Simulation summary

RuF5 adsorbed on the Ru (0001) facet by rev-vdW-DF2 => shortest Ru(adsorbate)–Ru(surface) bond length 2.53 Å, nearest-neighbour F_ads–Ru_surf distance 2.10 Å, longest Ru-F bond length in the adsorbate 2.07 Å